1. Sc3In2N5 (space group R-3m): r2SCAN meta-GGA ΔE_f -1.2 eV/atom
2. Cu₄HfO₄ (space group P1̄): r2SCAN meta-GGA ΔE_f -1.5 eV/atom